First-principles data

## In3AlN3As (Pm)
OFR2 results
density of states within about 0.4 eV of the Fermi level: 0.146 states/eV per atom

## ordered PtS0.75Se1.25 (Cm), ultrathin sheet, 2 layers
HSE06+D3 results
remark: doubtful
electron affinity: 4.05 eV

## Nb3S4 (P63/m), Rh substituting for Nb, 1 in 12
BEEF-vdW results
remark: doubtful: it includes the strain energy of another functional's geometry
substitution energy: 2.15 eV

## LaY2Sc2, (101) slab, about 12 Å thick (on the ordered crystal's own axes), with Hf for the outermost Sc
r2SCAN results
density of states within about 0.2 eV of the Fermi level: 1.454 states/eV per atom